First-principles data

Sc5Ge3S (space group P63/mcm); r²SCAN; unscreened Drude plasma frequency ħω_p: 1.74 eV; ħω of the lowest plasmon: 16.62 eV; solar energy absorption of an opaque layer: 52 %; daylight transmittance of a 10 nm film: 25 %; hyperbolic window width: 0.00 eV; average interband ε₂ between 800 and 2500 nm: 25
MgPd2Ga8 intermetallic (space group C2/m); r²SCAN; unscreened Drude plasma frequency ħω_p: 5.05 eV; smallest principal Drude plasma energy ħω_p: 4.10 eV; ħω of the lowest plasmon: 13.50 eV; plasmonic quality factor −ε1/ε2 at 633 nm: 0.46; solar energy absorption of an opaque layer: 27 %; daylight transmittance of a 10 nm film: 14 %
Ag15Al4Sn intermetallic (space group P4/mmm); r²SCAN; unscreened Drude plasma frequency ħω_p: 7.33 eV; smallest principal Drude plasma energy ħω_p: 6.69 eV; plasmonic quality factor −ε1/ε2 at 633 nm: 1.7; solar energy absorption of an opaque layer: 19 %; daylight transmittance of a 10 nm film: 37 %; hyperbolic window width: 0.00 eV
CaReN2 (space group P4/mmm); r²SCAN; unscreened Drude plasma frequency ħω_p: 6.68 eV; smallest principal Drude plasma energy ħω_p: 4.62 eV; ħω of the lowest plasmon: 5.50 eV; solar energy absorption of an opaque layer: 37 %; daylight transmittance of a 10 nm film: 26 %; hyperbolic window width: 0.00 eV
ScHfIrPt intermetallic (space group F-43m); r²SCAN; unscreened Drude plasma frequency ħω_p: 6.37 eV; ħω of the lowest plasmon: 12.90 eV; plasmonic quality factor −ε1/ε2 at 633 nm: 1.3; solar energy absorption of an opaque layer: 36 %; daylight transmittance of a 10 nm film: 61 %; average interband ε₂ between 800 and 2500 nm: 22
ScNb2Ga2 intermetallic (space group P4/mbm); r²SCAN; unscreened Drude plasma frequency ħω_p: 3.37 eV; smallest principal Drude plasma energy ħω_p: 2.65 eV; ħω of the lowest plasmon: 17.19 eV; solar energy absorption of an opaque layer: 48 %; daylight transmittance of a 10 nm film: 29 %; hyperbolic window width: 0.00 eV
Sr2MgAu (space group Amm2); r²SCAN; unscreened Drude plasma frequency ħω_p: 3.71 eV; smallest principal Drude plasma energy ħω_p: 3.01 eV; ħω of the lowest plasmon: 4.33 eV; photon-energy span of the clear window above the plasmon: 0.00 eV; plasmonic quality factor −ε1/ε2 at 633 nm: 1.4; solar energy absorption of an opaque layer: 28 %
ScBe5 intermetallic (space group P6/mmm); r²SCAN; unscreened Drude plasma frequency ħω_p: 5.43 eV; smallest principal Drude plasma energy ħω_p: 5.36 eV; ħω of the lowest plasmon: 17.27 eV; solar energy absorption of an opaque layer: 44 %; daylight transmittance of a 10 nm film: 33 %; hyperbolic window width: 0.00 eV
ScCu5Au6 intermetallic (space group Cmmm); r²SCAN; unscreened Drude plasma frequency ħω_p: 5.78 eV; smallest principal Drude plasma energy ħω_p: 5.32 eV; plasmonic quality factor −ε1/ε2 at 633 nm: 0.49; solar energy absorption of an opaque layer: 30 %; daylight transmittance of a 10 nm film: 29 %; hyperbolic window width: 0.00 eV
LaRu2Ga2 (space group I4/mmm); r²SCAN; unscreened Drude plasma frequency ħω_p: 3.62 eV; smallest principal Drude plasma energy ħω_p: 3.30 eV; ħω of the lowest plasmon: 13.66 eV; solar energy absorption of an opaque layer: 45 %; daylight transmittance of a 10 nm film: 26 %; hyperbolic window width: 0.00 eV
calcium rhodium germanide Ca3RhGe3 (space group Cmcm); r²SCAN; unscreened Drude plasma frequency ħω_p: 2.69 eV; smallest principal Drude plasma energy ħω_p: 1.32 eV; ħω of the lowest plasmon: 14.60 eV; solar energy absorption of an opaque layer: 52 %; daylight transmittance of a 10 nm film: 27 %; hyperbolic window width: 0.21 eV
Sr2Pd4CuGa3 (space group P-4m2); r²SCAN; unscreened Drude plasma frequency ħω_p: 4.69 eV; smallest principal Drude plasma energy ħω_p: 3.44 eV; ħω of the lowest plasmon: 11.49 eV; plasmonic quality factor −ε1/ε2 at 633 nm: 0.88; solar energy absorption of an opaque layer: 32 %; daylight transmittance of a 10 nm film: 40 %